Computed values

According to r2SCAN+rVV10//rev-vdW-DF2, the reaction Al(hfac)(CH3)2* → Al(hfac)(CH3)* + CH3* on Rh(111) (hfac: hexafluoroacetylacetonate) (remark: the same calculation in rev-vdW-DF2 missed its lab check; a bond is so stretched that an adsorbate may be little more than its pieces; the slab's lower magnetic state isn't used) has an activation barrier relative to the adsorbed reactant of 0.20 eV.

According to transition-state theory with Eckart tunneling on PW6B95-D3(BJ)//ωB97X-D3(BJ), the gas-phase oxidative addition Ir(EtCp)(CO) + CH3CH2I → Ir(C2H5)(EtCp)I(CO) (remark: the same calculation in ωB97M-V missed its lab check on rates; needs a change of spin, so may be far slower; overstated, as the saddle lies below the reactants; may be far slower at low pressure; a path in another spin may be far faster; strong spin-orbit coupling is left out; backside and radical paths weren't searched) has a log10(k$_∞$/cm³ molecule⁻¹ s⁻¹) at 100 °C on the singlet surface of -10.9, a log10(k$_∞$/cm³ molecule⁻¹ s⁻¹) at 200 °C on the singlet surface of -12.0, a log10(k$_∞$/cm³ molecule⁻¹ s⁻¹) at 300 °C on the singlet surface of -12.8 and a log10(k$_∞$/cm³ molecule⁻¹ s⁻¹) at 400 °C on the singlet surface of -13.3.

At the harmonic transition-state theory on r2SCAN+rVV10//rev-vdW-DF2 level, the reaction NiCp2* → Ni(cyclo[CCHCHCHCH])(Cp)* + H* on Ni/Si-terminated NiSi(111) precovered with 7.8 Ni per nm² (A = 1.54 nm²) (remark: the same calculation in rev-vdW-DF2 missed its lab check on clean surfaces' barriers; the barrier may be far too high, as the path may not begin at the reactant's lowest pose; may be too fast, as any rise to the separated fragments isn't counted) shows a reactive sticking coefficient at 300 °C (log10) of 0.0.

According to binary-encounter-Bethe (BEB) theory on Hartree-Fock orbitals with an ωB97M-V threshold, gaseous AlH(vinyl) (name: hydrido(vinyl)aluminium) (remark: this method missed its lab check) has a total electron-impact ionization cross section at the peak of 9.01 Å².

According to LC-ωPBE-D3(BJ)/SMD//B3LYP-D4, the reaction of the SiGe model cluster Si(GeH$_3$)$_3$-GeH$_3$ with HF$_2$⁻ and NH$_4$⁺ in water that breaks the Si–Ge bond (adduct-free direct pathway, 1 M etchant as a preformed complex, 3 added explicit waters) (remark: this method missed its lab check; the change with temperature is unreliable; ωB97M-V's barriers for Ge and SiGe are far above those from measured etch rates) has a log10(k$_{Eyring}$/s⁻¹) per bond at 80 °C with 1 mol/L pre-associated etchant of -8.0.

According to DD-r2SCAN, Tc replacing Zr (TcZr) in baddeleyite (zirconium(IV) oxide) (net spin moment: 1 μB for charge -2, 2 μB for charge -3) (remark: the spin is unsure; a lower electronic state was found; one charge is never the lowest (negative U); one vibration describes it poorly; such values missed their lab check) has a HR factor, q = -2, starting at the q = -3 geometry of 67, an effective phonon energy ħΩ in charge state -2, along the -2/-3 configuration coordinate of 25 meV and an effective phonon energy ħΩ in charge state -3, along the -2/-3 configuration coordinate of 26 meV.

According to rev-vdW-DF2//r2SCAN+rVV10, the reaction AlCl3(g) → AlCl2* + Cl* (dissociative adsorption; the two halves go to the two atoms of one dimer) at whichever two nearby dimer atoms give the lowest path (bare Si and bare Si) on clean Si(001)-(2×1) surface (simulation cell of area 2.36 nm²) (remark: not checked against measurements) has a reactant E$_{ad}$ (negative for exothermic adsorption) of -2.07 eV, a reaction energy ΔE$_r$ with respect to the isolated reactants of -1.85 eV and a ΔE from isolated reactants to the product in its lowest-energy configuration found of -2.15 eV.

At the PBEsol ΔSCF on r2SCAN+rVV10 geometries level, a C atom (in C12H33HfN4, which has no bond to the surface; bonded to 2 H, N and C; C-N 1.46 Å, C-C 1.51 Å) of reacted Hf(NEtMe)4 (turned into C12H33HfN4 (with H from the slab, with no bond to the surface)) on Ru(0001)-(1×1)-H with H in all fcc hollows (θ = 0.63 nm⁻²) (remark: its lab check passed, but had no case like this; other products may be lower; the hole is probably overscreened in this small cell) shows a C 1s binding energy (referenced to the Fermi level, calibrated to one measured line) of 285.94 eV.

At the DFT-PBEsol level, rock-salt AlN co-doped with 12.5 at.% Ga and 12.5 at.% La (cation basis) (relaxed lattice parameters and positions (zero stress), one Al$_{36}$Ga$_6$La$_6$N$_{48}$ SQS, no configurational averaging) (remark: not checked against measurements) shows a lattice constant a of 4.320 Å.

At the DD-PBE0 on HSE06 geometries level, the Ag-Sn pair (AgZn–SnZn) in zinc monoxide (charge +2, spin 1/2, about C1 symmetry, nucleus: Zn with 4 O at 1.96 to 1.98 Å, 3.47 Å from the atom with the most spin) (remark: the sign means little, as η is near 1) shows a ⁶⁷Zn electric quadrupole coupling e²qQ/h of 2.06 MHz.

According to rev-vdW-DF2//r2SCAN+rVV10, the reaction O(surface) + 2 HF(g) → 2 F(surface) + H2O(g) on initially bare rutile GeO2(110), after replacing 8.4 O per nm² by 2 F each (1.07 nm² cell) (remark: not checked against measurements; sensitive to the slab's thickness) has a mean differential reaction energy over the range from zero to this coverage of -0.79 eV and a mean reaction energy between 5.6 nm⁻² and this coverage of -0.47 eV.

At the DFT (LDA) level, rock salt AlN with Ga on 16.7% of the cation sites and Y on 16.7% of the cation sites (stress-free, one quasi-random Al32Ga8Y8N48 cell) (remark: the same calculation in HSE06 missed its lab check) shows a calculated band-gap energy (counting any defect levels) of 2.47 eV.